Sn3SiO8 (space group Cmmm), +1% biaxial strain in the (100) plane / PBE / average electron effective mass: 0.19 m₀
rhombohedral MoNi (space group No. 166) / LAK / electronic DOS in a window of about ±0.2 eV centered on the Fermi energy: 1.129 states/eV per atom / mean magnitude of the group velocity on the Fermi surface: 4.521 10⁵ m/s
zinc-blende aluminum monophosphide, +1.5% uniaxial strain along [001] / BLYP+D3(BJ) / strain energy per atom: 1.293 meV/atom / uniaxial stress (+ tensile, − compressive): 1.359 GPa
rhombohedral As₄S₃Te₃ (space group No. 160) / PBE+D3(BJ) / arithmetic mean of the Voigt and Reuss shear moduli: 25.28 GPa / Young's modulus (Voigt–Reuss–Hill average): 63.81 GPa / second-order elastic constant C11: 104.5 GPa / second-order elastic constant C12: 40.16 GPa / second-order elastic constant C13: 24.66 GPa / second-order elastic constant C33: 49.09 GPa
KCuVN2 (space group P-4m2) / r2SCAN / net magnetization: 0.20 μB per atom
trigonal NbTaS₂Se₂ (space group No. 156), +3% biaxial strain in the (0001) plane, other dimensions held / PBE+D3(BJ) / average nearest-neighbor distance: 2.530 Å / minimum first-shell distance around S: 2.476 Å / maximum distance from S to its first-shell neighbors: 2.484 Å
orthorhombic Mo₂VReS₈ (space group No. 25), +2% biaxial strain in the (010) plane / PBE+D3(BJ) / unit-cell edge length a: 3.209 Å / unit cell dimension b: 11.59 Å / unit-cell parameter c: 5.550 Å / ρ: 5.516 g cm⁻³ / average nearest-neighbor distance: 2.378 Å / minimum first-shell distance around S: 2.353 Å
tetragonal BaPd₂PAs (space group No. 99) / SevenNet-l3i5 (machine-learned potential) / cell volume per atom: 22.4 Å³/atom
orthorhombic TiMoCoAl (space group No. 47), -1.5% biaxial strain in the (010) plane / PBE / lowest zone-centre optic mode frequency (negative when imaginary): 116.8 cm-1
HfMn2 (space group P63/mmc), +1% biaxial strain in the (11-20) plane / LAK / electronic DOS in a window of about ±0.4 eV centered on the Fermi energy: 1.091 states/eV per atom
Al (space group Fm-3m) / PBEsol / bulk elastic modulus: 83 GPa [observed: bulk modulus = 70 GPa]
1T-platinum(IV) selenide (space group No. 164) / LDA (remark: doubtful: it includes the strain energy of another functional's geometry) / ΔHf: -0.42 eV/atom
InGa4AlSb6 (space group Cm) / r2SCAN / minimum first-shell distance around Sb: 2.643 Å / maximum distance from Sb to its first-shell neighbors: 2.814 Å
tetragonal CoNiAl₂ (space group No. 123) / AM05 (remark: doubtful: it includes the strain energy of another functional's geometry) / ΔHf: -0.63 eV/atom
monoclinic Ti₃NiSi₄ (space group No. 6) / PBE / cell volume per atom: 14.3 Å³/atom
hexagonal ScIn₃C₃ (space group No. 194) / PBE / ΔHf: 0.53 eV/atom